{"compound": "SrSn2Sb2", "space_group": "R-3m", "method": "r2SCAN with spin-orbit coupling", "inversion energy by r2SCAN (negative if inverted) [eV]": -0.14}
{"compound": "MgSn2Sb2", "space_group": "R-3m", "method": "r2SCAN with spin-orbit coupling", "inversion energy by r2SCAN (negative if inverted) [eV]": -0.37}
{"compound": "As", "space_group": "P-3m1", "method": "r2SCAN with spin-orbit coupling", "inversion energy by r2SCAN (negative if inverted) [eV]": 0.39}
{"compound": "Pb2PoS", "space_group": "R-3m", "method": "r2SCAN with spin-orbit coupling", "inversion energy by r2SCAN (negative if inverted) [eV]": -0.50}
{"compound": "BaIn2BiSb", "space_group": "P2_1/m", "method": "r2SCAN with spin-orbit coupling", "inversion energy by r2SCAN (negative if inverted) [eV]": 0.11}
{"compound": "Os2HfSi", "space_group": "Fm-3m", "method": "r2SCAN with spin-orbit coupling", "inversion energy by r2SCAN (negative if inverted) [eV]": 0.75}
{"compound": "AgAs3", "space_group": "I-42d", "method": "r2SCAN with spin-orbit coupling", "inversion energy by r2SCAN (negative if inverted) [eV]": -0.70}
{"compound": "PbSe2", "space_group": "Pa-3", "method": "r2SCAN with spin-orbit coupling", "inversion energy by r2SCAN (negative if inverted) [eV]": 0.12}
{"compound": "Ba3Pb4Ge2", "space_group": "P-3m1", "method": "r2SCAN with spin-orbit coupling", "inversion energy by r2SCAN (negative if inverted) [eV]": -1.27}
{"compound": "SrGe4", "space_group": "R-3m", "method": "r2SCAN with spin-orbit coupling", "inversion energy by r2SCAN (negative if inverted) [eV]": -0.23}
{"compound": "CaGe2As2", "space_group": "R-3m", "method": "r2SCAN with spin-orbit coupling", "inversion energy by r2SCAN (negative if inverted) [eV]": -0.02}
{"compound": "Zn2SnSb2", "space_group": "C2/m", "method": "r2SCAN with spin-orbit coupling", "inversion energy by r2SCAN (negative if inverted) [eV]": 0.20}